Computed values

In the lab, the interface of GaN with ZrO2 shows a valence band offset of 1 eV (GaN's edge is the higher, film, ZrO2 by atomic layer deposition, XPS) and a conduction band offset of 1.2 eV (ZrO2's edge is the higher, film, ZrO2 by atomic layer deposition, XPS). When hexagonal gallium nitride (11-20) on top of ferroelectric orthorhombic zirconia(210) is calculated with r2SCAN+rVV10 with HSE06 band edges, the valence band offset of the film with respect to the substrate is 1.72 eV and the conduction band offset of the film with respect to the substrate is -0.584 eV.

We ran r2SCAN+rVV10 with HSE06 band edges on F-43m CuBr(110) on Fd-3m Si(110) and found that its valence band offset of the film with respect to the substrate is -0.777 eV and its conduction band offset of the film with respect to the substrate is 0.294 eV.